Ti-Au-Zn compound TiAuZn2 (No. 123); r2SCAN+SOC; formation energy per atom -0.27 eV/atom
Ge2CdS2Te (No. 156); PET-OMAD-S (machine-learned potential); formation energy per atom -0.27 eV/atom